{"compound": "[Au(C2H8N2)(H2O)2]3+ in water", "system": "square planar, singlet, ligand bound by 2 amine N; ligand, in any protonation state: ethylenediamine", "method": "B3LYP-D4/C-PCM with 12 explicit outer waters", "average bond distance between Au and the amine N of the ligand [Å]": 2.023, "mean Au–O(water) bond distance [Å]": 2.038, "count of donated hydrogen bonds to outer-sphere water": 8, "count of accepted hydrogen bonds from outer-sphere water": 0.00}